According to DFT (PBEsol), a Sb substitutional on Mg in SrMg2H6 (P4/mmm) (1 in 8) has a theoretical width of the largest electronic gap close to EF of 1.589 eV and a theoretical E_LUMO − E_HOMO of 0.028 eV.
According to hybrid DFT (HSE06), Ga4Al3N7 (Cm) has a theoretical width of the largest electronic gap close to EF of 3.964 eV and a theoretical E_LUMO − E_HOMO of 3.964 eV.
At the hybrid DFT (HSE06) level, a C substitutional on B in CsB3H3 (Fm-3m) (1 in 24) shows a theoretical width of the largest electronic gap close to EF of 4.927 eV and a theoretical E_LUMO − E_HOMO of 0.000 eV.
According to DFT (r2SCAN), a Ga substitutional on In in a sheet of indium monosulfide (1 in 18) has a theoretical width of the largest electronic gap close to EF of 2.100 eV and a theoretical E_LUMO − E_HOMO of 2.100 eV.
At the HISS level, a neutral O vacancy (site 2 of 6) in Al4GeSiO10 (Amm2) (48-atom cell) shows a theoretical width of the largest electronic gap close to EF of 3.868 eV and a theoretical E_LUMO − E_HOMO of 3.868 eV.
According to TM, a neutral O monovacancy (site 4 of 8) in Cd3Ga2HfO8 (Cm) (28-atom cell) has a theoretical width of the largest electronic gap close to EF of 1.494 eV and a theoretical E_LUMO − E_HOMO of 1.494 eV.
At the DFT (r2SCAN) level, a neutral In vacancy in InGeBr3 (P-1) (30-atom cell) shows a theoretical width of the largest electronic gap close to EF of 1.815 eV and a theoretical E_LUMO − E_HOMO of 0.000 eV.
According to HSEsol, a two-dimensional crystal of Ca2PbBr6 has a theoretical width of the largest electronic gap close to EF of 4.417 eV and a theoretical E_LUMO − E_HOMO of 4.417 eV.
At the r²SCAN+D3(BJ) level, a neutral S monovacancy (4-fold site) in MgTa2S4 (Imm2) (35-atom cell) shows a theoretical width of the largest electronic gap close to EF of 0.417 eV and a theoretical E_LUMO − E_HOMO of 0.417 eV.
At the hybrid DFT (HSE06) level, neutral interstitial Se in Ca5MnSe6 (C2/m) (36-atom cell) shows a theoretical width of the largest electronic gap close to EF of 2.632 eV, a theoretical E_LUMO − E_HOMO of 2.632 eV, a net spin magnetization integrated over the cell of 15 μ_B and a maximum local spin moment of 4.680 μ_B.
At the HSEsol level, an Ag substitutional on Cu in Pt2CuS4 (P2/m) (25% Ag) (remark: doubtful: differences from other cells or methods may come from unequal k-meshes, smearings or other settings) shows a theoretical width of the largest electronic gap close to EF of 0.967 eV and a theoretical E_LUMO − E_HOMO of 0.967 eV.
According to MGGAC, a P substitutional on Se in Ge3SeTe2 (P3m1) (1 in 4) has a theoretical width of the largest electronic gap close to EF of 0.334 eV and a theoretical E_LUMO − E_HOMO of 0.000 eV.
At the DFT (r2SCAN) level, a Mg substitutional on Al (next to 3 As and 1 P) in In3Al3PAs5 (Pm) (1 in 6) shows a theoretical width of the largest electronic gap close to EF of 1.086 eV and a theoretical E_LUMO − E_HOMO of 0.000 eV.
According to vdW-DF3-opt2, In2GaAl2N5 (I-4m2) has a theoretical width of the largest electronic gap close to EF of 0.984 eV and a theoretical E_LUMO − E_HOMO of 0.984 eV.
At the HISS level, a neutral In monovacancy (next to 1 In, 2 S and 1 Se) in a sheet of ordered InSe0.5S0.5 (32-atom cell) shows a theoretical width of the largest electronic gap close to EF of 2.335 eV, a net spin magnetization integrated over the cell of 1 μ_B and a maximum local spin moment of 0.333 μ_B.
At the hybrid DFT (HSE06) level, MgPbSnS3 (P3m1) shows a theoretical width of the largest electronic gap close to EF of 0.583 eV and a theoretical E_LUMO − E_HOMO of 0.583 eV.